Simulation summary

HfZr$_3$O$_8$ (Amm2) (-2% biaxial strain in the (001) plane) was studied in PBE, where its unit cell dimension a equals 3.536 Å, its cell length b equals 7.072 Å, its cell length c equals 10.62 Å, its density equals 7.257 g/cm³, its mean nearest-neighbor separation equals 2.052 Å and its shortest Zr–neighbor distance in the first coordination shell equals 2.050 Å. Within MACE-MPA-0 (machine-learned potential), KBiO$_2$ (R$\bar{3}$m) is found to have a G$_H$ of 34.22 GPa, a Hill-averaged Young's modulus of 87.71 GPa, a C$_{11}$ of 128.0 GPa, a C$_{12}$ of 45.39 GPa, a C$_{13}$ of 38.00 GPa and a C$_{33}$ of 106.8 GPa. PtCoGeSi (Pm) (+3% biaxial strain in the (100) plane, other dimensions held) was studied in PBEsol, where its mean nearest-neighbor separation equals 2.363 Å, its shortest Si–neighbor distance in the first coordination shell equals 2.307 Å and its distance from Si to its farthest first-shell neighbor equals 2.845 Å. Within r²SCAN, Ga$_5$AlAs$_6$ (Cm) (+1% biaxial strain in the (001) plane) is found to have an average electron effective mass of 0.07 m_0. YSc$_2$In$_2$N$_5$ (R3m) was studied in PBEsol (remark: doubtful: it includes the strain energy of another functional's geometry), where its formation enthalpy equals -1.13 eV per atom. Within PBE, Cd$_4$HfSnO$_8$ (P2/m) is found to have a formation enthalpy of -1.70 eV per atom. Within PBE0@PBE, ZrTe$_2$O$_8$ (P$\bar{3}$m1) is found to have a calculated band gap E$_g$ of 5.22 eV. Ti$_3$VO$_8$ (Cmmm) (+2.4% biaxial strain in the (001) plane, other dimensions held) was studied in TPSS, where its total magnetic moment per atom equals 0.08 μB per atom. Within BLYP, SrSnBi$_2$ (I4/mmm) (+1.6% uniaxial strain along [110], other dimensions held) (remark: doubtful: it relaxed to a cell whose proportions differ from the given one's by over 8%) is found to have a density of states N(E) averaged over approximately E$_F$ ± 0.2 eV of 0.431 states/eV per atom, an E$_{strain}$ of 1.137 meV/atom and a stress along the uniaxial loading direction (positive for tension) of 0.588 GPa. GeSi15 (Amm2) (-1.6% biaxial strain in the (010) plane) was studied in Tersoff (force field), where its atomic volume equals 19.8 Å³ per atom. Within SCAN, Y$_3$PbC (Pm$\bar{3}$m) is found to have a density of states N(E) averaged over approximately E$_F$ ± 0.2 eV of 0.449 states/eV per atom, a G$_H$ of 63.24 GPa, a Hill-averaged Young's modulus of 151.4 GPa, a C$_{11}$ of 179.8 GPa, a C$_{12}$ of 34.89 GPa and a C$_{44}$ of 57.75 GPa. Within WC, LaLuO$_3$ (P3m1) (remark: doubtful: it includes the strain energy of another functional's geometry) is found to have a formation enthalpy of -3.53 eV per atom. Within PBE, PbCdTe$_2$ (C2/m) (-1.5% biaxial strain in the (001) plane) is found to have a calculated band gap E$_g$ of 0.00 eV. An ultrathin sheet of CrGaS$_2$Cl$_2$ (on the lattice of CrGaS2Br2) was studied in HSE06, where its total magnetic moment per atom equals 0.50 μB per atom. Within PBEsol, PbSi$_4$C$_4$Sn (P3m1) (on the lattice of GeSi4C4Sn) is found to have a calculated band gap E$_g$ of 0.00 eV. Li$_3$NbS$_4$ (P$\bar{4}$3m) (+1.5% biaxial strain in the (001) plane) was studied in optB88-vdW (remark: doubtful), where its harmonic mean of the directional hole effective masses equals 2.045 m_0. gamma-Ge$_3$N$_4$ (Fd$\bar{3}$m) was studied in PBE, where its atomic volume equals 10.3 Å³ per atom. VW$_2$MoS$_8$ (P3m1) (at 2 GPa) was studied in rSCAN, where its total magnetic moment per atom equals 0.08 μB per atom. Y$_2$O$_2$Se (P$\bar{3}$m1) (+2% uniaxial strain along [0001]) was studied in HSE06@PBE, where its calculated band gap E$_g$ equals 3.04 eV. Within r²SCAN, In$_2$GaN$_3$ (Imm2) is found to have a minimum optical phonon frequency ω$_{min}$ at the Γ point (imaginary modes negative) of 108.0 cm-1. HfZr$_2$SiS$_8$ (P$\bar{4}$m2) was studied in MACE-MPA-0 (machine-learned potential), where its minimum optical phonon frequency ω$_{min}$ at the Γ point (imaginary modes negative) equals -77.66 cm-1. A sheet of HfZrSe4 (+3% biaxial strain in its plane) was studied in PBE, where its E$_{strain}$ equals 17.11 meV/atom and its mean normal membrane stress (tension positive) equals 2.103 N/m. Within PBEsol, TiPt$_4$Te$_6$Se$_4$ (P3m1) (+1.2% biaxial strain in the (0001) plane) is found to have a calculated band gap E$_g$ of 0.00 eV. MgZn$_5$O$_6$ (P31m) (-2.25% biaxial strain in the (0001) plane) was studied in PBE, where its unit cell dimension a equals 5.566 Å, its cell length c equals 5.394 Å, its density equals 5.132 g/cm³, its mean nearest-neighbor separation equals 1.979 Å, its shortest Mg–neighbor distance in the first coordination shell equals 1.964 Å and its distance from Mg to its farthest first-shell neighbor equals 1.980 Å.